Computed values

Formula  Symmetry  Theory  Result
Ag$_2$Eu$_3$  P4/mbm  r2SCAN  free-carrier plasma frequency 2.54 eV; rms electron group velocity at E$_F$ 3.04 ×10⁵ m/s; resistivity–mean free path product (ρλ) 27.0 ×10⁻¹⁶ Ω m²; minimum plasma frequency 2.30 eV; ω$_p$,max 2.95 eV; resistivity × MFP along the best axis 21.2 ×10⁻¹⁶ Ω m²
Cu$_2$Mg$_2$Sr  I4/mmm  r2SCAN  free-carrier plasma frequency 5.83 eV; rms electron group velocity at E$_F$ 7.32 ×10⁵ m/s; resistivity–mean free path product (ρλ) 11.9 ×10⁻¹⁶ Ω m²; minimum plasma frequency 5.80 eV; ω$_p$,max 5.87 eV; resistivity × MFP along the best axis 11.7 ×10⁻¹⁶ Ω m²
AgRh2Se4  Fd-3m  r2SCAN  free-carrier plasma frequency 1.96 eV; rms electron group velocity at E$_F$ 1.98 ×10⁵ m/s; resistivity–mean free path product (ρλ) 27.2 ×10⁻¹⁶ Ω m²
MnP-type FeAs  Pnma  r2SCAN  free-carrier plasma frequency 1.01 eV; rms electron group velocity at E$_F$ 2.63 ×10⁵ m/s; resistivity–mean free path product (ρλ) 139 ×10⁻¹⁶ Ω m²; minimum plasma frequency 0.82 eV; ω$_p$,max 1.24 eV; resistivity × MFP along the best axis 95.6 ×10⁻¹⁶ Ω m²
HfNbZr$_6$  Amm2  r2SCAN  free-carrier plasma frequency 3.01 eV; rms electron group velocity at E$_F$ 3.08 ×10⁵ m/s; resistivity–mean free path product (ρλ) 18.3 ×10⁻¹⁶ Ω m²; minimum plasma frequency 2.37 eV; ω$_p$,max 3.28 eV; resistivity × MFP along the best axis 15.0 ×10⁻¹⁶ Ω m²
SrAlSi  I41md  r2SCAN  free-carrier plasma frequency 3.79 eV; rms electron group velocity at E$_F$ 5.69 ×10⁵ m/s; resistivity–mean free path product (ρλ) 20.1 ×10⁻¹⁶ Ω m²; minimum plasma frequency 3.34 eV; ω$_p$,max 3.99 eV; resistivity × MFP along the best axis 18.8 ×10⁻¹⁶ Ω m²
Y3Mg3PdCu2  P-62m  r2SCAN  free-carrier plasma frequency 3.69 eV; rms electron group velocity at E$_F$ 3.47 ×10⁵ m/s; resistivity–mean free path product (ρλ) 14.3 ×10⁻¹⁶ Ω m²; minimum plasma frequency 3.15 eV; ω$_p$,max 4.58 eV; resistivity × MFP along the best axis 9.03 ×10⁻¹⁶ Ω m²
CoGa$_5$Yb  P4/mmm  r2SCAN  free-carrier plasma frequency 4.27 eV; rms electron group velocity at E$_F$ 5.48 ×10⁵ m/s; resistivity–mean free path product (ρλ) 15.2 ×10⁻¹⁶ Ω m²; minimum plasma frequency 3.36 eV; ω$_p$,max 4.66 eV; resistivity × MFP along the best axis 12.8 ×10⁻¹⁶ Ω m²
BCa$_2$Ni$_6$Si  R$\bar{3}$m  r2SCAN  free-carrier plasma frequency 2.52 eV; rms electron group velocity at E$_F$ 2.73 ×10⁵ m/s; resistivity–mean free path product (ρλ) 23.8 ×10⁻¹⁶ Ω m²; minimum plasma frequency 2.38 eV; ω$_p$,max 2.59 eV; resistivity × MFP along the best axis 22.0 ×10⁻¹⁶ Ω m²
Co$_3$Ge$_4$  Pnma  r2SCAN  free-carrier plasma frequency 2.67 eV; rms electron group velocity at E$_F$ 4.59 ×10⁵ m/s; resistivity–mean free path product (ρλ) 32.2 ×10⁻¹⁶ Ω m²; minimum plasma frequency 1.44 eV; ω$_p$,max 3.73 eV; resistivity × MFP along the best axis 16.7 ×10⁻¹⁶ Ω m²
CoCrN$_2$  R3m  r2SCAN  free-carrier plasma frequency 3.04 eV; rms electron group velocity at E$_F$ 2.95 ×10⁵ m/s; resistivity–mean free path product (ρλ) 16.4 ×10⁻¹⁶ Ω m²; minimum plasma frequency 2.12 eV; ω$_p$,max 3.42 eV; resistivity × MFP along the best axis 13.0 ×10⁻¹⁶ Ω m²
HfIn$_4$Pd$_5$  P4/mmm  r2SCAN  free-carrier plasma frequency 5.24 eV; rms electron group velocity at E$_F$ 7.21 ×10⁵ m/s; resistivity–mean free path product (ρλ) 13.7 ×10⁻¹⁶ Ω m²; minimum plasma frequency 3.29 eV; ω$_p$,max 5.98 eV; resistivity × MFP along the best axis 11.0 ×10⁻¹⁶ Ω m²